Q: What does HSE06 give for triclinic ZrSn7O16 (P1) (remark: doubtful: it includes the strain energy of another functional's geometry)?
A: The energy of mixing from ZrO2 and SnO2 in the Pbca structure is 4.801 meV/atom.